Computed values

rev-vdW-DF2 predicts that Al(N(CH3)2)Cl2 adsorbed on Al/Cu-terminated θ-CuAl2(101) has a nearest surface Cu distance from adsorbate Al of 2.41 Å, a shortest adsorbate-surface Al-Al bond length of 2.86 Å, a nearest surface Al distance from adsorbate N of 1.97 Å, an intramolecular Al–N bond length of the adsorbed species of 2.00 Å, an intramolecular C–N bond length of the adsorbed species of 1.49 Å and a longest Al-Cl bond length in the adsorbate of 2.16 Å.